Compound  Space group  Functional  Saturation magnetization [T]  Spin polarisation at the Fermi level [%]
Rb2Ce3S6  C2/m  r2SCAN+rVV10  0.067  100